At the r2SCAN+rVV10 level, SiMe3(NMe2) adsorbed on bare GaAs(110) (coverage 0.74 per nm², intact) shows a shortest N-Ga bond length between adsorbate and surface of 2.17 Å, a largest change in silicon-nitrogen bond length on adsorption of 0.100 Å, a largest change in carbon-nitrogen bond length on adsorption of 0.037 Å and a largest change in silicon-carbon bond length on adsorption of -0.022 Å. According to r2SCAN+rVV10, SiH3(NMe2) adsorbed on amorphous InGaZnO4 with 6.9 OH per nm² (coverage 0.86 per nm², intact) (remark: partly dissociated, with a bond stretched by over 18%; one small patch, and a learned potential made the glass; the surface is metastable, as it has a lower form) has a shortest N-Ga bond length between adsorbate and surface of 1.95 Å, a shortest Si-O bond length between adsorbate and surface of 1.72 Å, a largest change in silicon-nitrogen bond length on adsorption of 0.353 Å, a largest change in silicon-hydrogen bond length on adsorption of 0.071 Å and a largest change in carbon-nitrogen bond length on adsorption of 0.021 Å.